DFT results

formula	space group	case	method	remark	ΔH_f [eV atom⁻¹]	experiment
Au3InBiSb	Cmmm	1 + 1 superlattice	DFT-HSE06	doubtful: it includes the strain energy of another functional's geometry	0.0	-
Ag1 Li1 P2	Cc	-	N12	doubtful: it includes the strain energy of another functional's geometry	-0.2	-
Hf1 Te8 Ti2 Zr1	P2_1/m	2:2 superlattice	OFR2	doubtful: it includes the strain energy of another functional's geometry	-0.9	-
Mn1 S2	P-3m1	-	mBEEF	doubtful: it includes the strain energy of another functional's geometry	-0.7	Mn1 S2 (hauerite, Pa-3): formation enthalpy -223.8 kJ/mol, or -0.7732 eV/atom (298 K)
Ni1 Pt1 Ti6	Pm-3	1:1 superlattice	DFT-r2SCAN	-	-0.4	-
NiAs-type ScTe	P6_3/mmc	-	PET-OMat-S (machine-learned potential)	-	-1.2	-
C3 N6 Sc1 Y1	P2_1/m	2:2 superlattice	optB88-vdW	doubtful: it includes the strain energy of another functional's geometry	-0.9	-
Mg4Y6AlZn	P2/m	1 + 1 superlattice	DFT-r2SCAN	-	-0.2	-
As1 Hf4 P1 Sc2	Amm2	1:1 superlattice	DFT-r2SCAN	-	-0.8	-
Ca1 Ir2 O6 Sr1	Amm2	1:1 superlattice	DFT-PBEsol	-	-1.7	-
Mo3WS4Se4	Pm	-	MACE-MPA-0+D3(BJ) (machine-learned potential)	-	-0.8	-
Ag1 As1 S1	Pnma	-	SG4	-	0.0	-